Computed values

## amorphous ternary oxide containing gallium and zinc in a mole ratio of 2 to 1, Ga atom (bonded to 4 O; 3.16 Å from the defect) at an O vacancy holding one H (charge +1; as H on metal; the missing O was bonded to 2 Ga and 1 Zn; nearest metals Ga at 1.8 Å, Zn at 2.1 Å, Ga at 2.7 Å, Ga at 3.6 Å and Ga at 3.6 Å)
LAK on r2SCAN geometries results
remark: such values missed their lab check; a learned potential made the glass; the sign means little, as η is near 1
quadrupole coupling C_Q of ⁷¹Ga: -17.6 MHz